1. NaZnN (space group I4/mmm): r2SCAN+rVV10 volume 16.8 Å³/atom
2. trigonal Ho₃N₂ (space group P3̄m1): r2SCAN+D4 (remark: 4f moments left out) magnetic moment 0.00 μB/atom
3. monoclinic TaW₃ (space group C2/m): PBEsol calculated band gap 0.00 eV
4. YNiAl (space group Pnma): PBEsol magnetic moment 0.00 μB/atom